DFT results

Ru(0001), with a quarter layer of O in hcp hollows (2×2), surface Ru atom (bonded to O and 9 Ru, and to B of the adsorbate; 1.1 Å below the adsorbate-free surface's top heavy atom) beside intact adsorbed BH3, coverage 0.99 per nm² by PBEsol ΔSCF on r2SCAN+rVV10 geometries (remark: its lab check passed, but had no case like this; at best metastable, as a reacted form is lower) => Ru 3d5/2 BE (vs. EF, one-point calibration to experiment) 279.94 eV, EB(Ru 3d5/2) − EB(substrate Ru 3d5/2) -0.05 eV